Simulation summary

compound & system & method & remark & standard deviation of the site distribution of vertical levels for the 0 to -1 transition, referenced to the valence band top [eV] \\
\hline
amorphous O-Al-Hf (25 at.% Al and 12.5 at.% Hf, balance O) & O monovacancy & HSE06 & this method missed its lab check; a learned potential made the glass; only 4 of 12 sites gave a value & 0.05 \\